PBE predicts that Ru substituting for Co in CoNiSi4 (Pmmn) (1 in 4) (remark: doubtful: it includes the strain energy of another functional's geometry) has an energy of substitution of 0.7 eV. MACE-MPA-0 (machine-learned potential) predicts that Mg on the In site (next to 3 P and 1 Sb) in ordered InP$_{0.5}$As$_{0.25}$Sb$_{0.25}$ (R3m, rhombohedral) (1 in 16) has an energy of substitution of -0.7 eV. PET-OMAD-S (machine-learned potential) gives Sn on the In site (site 2 of 2) in BIn$_{5}$N$_{6}$ (P31m, trigonal) (1 in 15) an energy of substitution of 0.2 eV. r2SCAN+rVV10 predicts that P on the O site (next to 3 Sn) in O$_{4}$SnZr (P$\bar{3}$m1, trigonal) (1 in 16) (remark: doubtful: it includes the strain energy of another functional's geometry) has an energy of substitution of 5.2 eV. LDA predicts that Ge on the Ga site in AlGaSe$_{4}$Zn (I$\bar{4}$, tetragonal) (1 in 5) (remark: doubtful: it includes the strain energy of another functional's geometry) has an energy of substitution of 1.8 eV. MACE-MPA-0 (machine-learned potential) gives Ni on the Co site in Heusler Co$_{2}$FeGe (Fm$\bar{3}$m, cubic) (1 in 16) an energy of substitution of 0.2 eV. LDA predicts that Ga on the Sn site (site 3 of 3) in CuO$_{4}$Sn$_{3}$ (P4mm, tetragonal) (1 in 12) (remark: doubtful: it includes the strain energy of another functional's geometry) has an energy of substitution of -0.1 eV. PBE gives Br substituting for S (4-fold site) in LaMo6S8 (R-3) (1 in 16) an energy of substitution of 0.7 eV. PBEsol gives Te on the S site in wurtzite CdS (P6$_{3}$mc, hexagonal) (1 in 24) an energy of substitution of 0.8 eV. PET-OMAD-S (machine-learned potential) gives Ge substituting for Ga in Pd5GaAs (P4/mmm) (1 in 4) an energy of substitution of 0.6 eV. revPBE gives S on the N site in delta′-NNb (P6$_{3}$/mmc, hexagonal) (1 in 18) (remark: doubtful: it includes the strain energy of another functional's geometry) an energy of substitution of 3.2 eV. SCAN predicts that As on the Si site (site 3 of 6) in MoPt$_{4}$Si$_{6}$Ta (Pm, monoclinic) (1 in 12) (remark: doubtful: it includes the strain energy of another functional's geometry) has an energy of substitution of 0.9 eV.